Simulation summary

Q: What does PBEsol give for CdHg7Te8 [C2/m]?
A: The density of states within about 0.4 eV of the Fermi energy is 0.496 states/eV per atom.

Task: estimate the PBEsol+D3(BJ) result for C18H10Cl2Sb2O4 [P21/c].
Answer: density of states within about 0.4 eV of the Fermi energy 0.058 states/eV per atom